1. HgO in P3221, Ni_Hg defect, on 1 of 12 sublattice sites: DFT-HSE06 calculated maximum bandgap in the neighbourhood of the Fermi energy 1.762 eV, calculated occupied-unoccupied gap 1.762 eV, total spin magnetic moment of the cell 2 Bohr magnetons, maximum site-projected spin moment 1.701 Bohr magnetons [experiment: undoped HgO (Pnma): band gap 2.19 eV (photoconductivity)]
2. In4PAs3 in R-3m: DFT-r2SCAN (remark: doubtful: it includes the strain energy of another functional's geometry) heat of formation -0.13 eV/atom
3. CaNi2Ga in C2/m, Na substituting for Ca (20-fold site), 1 in 9: DFT (LDA) mean density of states in a window of roughly ±0.4 eV centred on E_F 0.525 states/eV per atom
4. Pd3AsSe in C2/m, (0 0 1) face, t_film = 12.8 Å: r2SCAN+rVV10 surface energy σ 0.73 J/m²
5. AuRhGeSeS3 in C2/m: DFT-r2SCAN (remark: doubtful) conduction-band effective mass 0.35 mₑ
6. AgCu6 in R-3: TM (remark: doubtful: it includes the strain energy of another functional's geometry) heat of formation 0.06 eV/atom
7. LaYAu4 in P4/mmm, (1 1 0) face, t_film = 10.6 Å: DFT-r2SCAN surface energy σ 0.79 J/m²
8. PuRh3 in Pm-3m, (111) surface, 4.5 Å film: LDA (VWN) mean density of states in a window of roughly ±0.2 eV centred on E_F 4.319 states/eV per atom